Simulation summary

With r²SCAN, we obtain for Na8OBr3Cl3 (space group R-3m, rhombohedral) an E_g (r2SCAN, no SOC) of 2.95 eV.

With r²SCAN, we obtain for Ag2Bi2S3Cl2 (space group P-1) an E_g (r2SCAN, no SOC) of 1.99 eV.

Calculations on C7H7LiO4 (space group P21/c) with r²SCAN yield an E_g (r2SCAN, no SOC) of 3.47 eV.

With r²SCAN, we obtain for C22H13ClN2 (space group P-1, triclinic) an E_g (r2SCAN, no SOC) of 2.16 eV.

With r²SCAN, we obtain for C11H11CdNO5 (space group P-1) an E_g (r2SCAN, no SOC) of 3.52 eV.

Calculations on Mg(HSeO3)2·4H2O (space group C2/c, monoclinic) with r²SCAN yield an E_g (r2SCAN, no SOC) of 5.40 eV.

With r²SCAN, we obtain for Bi2MgSnO6 (space group P21/c) an E_g (r2SCAN, no SOC) of 3.38 eV.

Calculations on Ca3UO6 (space group P2_1/c, monoclinic) with r²SCAN yield an E_g (r2SCAN, no SOC) of 2.40 eV.